formula & symmetry & theory & ΔH$_f$ [eV atom⁻¹] \\
\hline
YSc5Ga3 & P6322 & GGA-PBE & -0.46 \\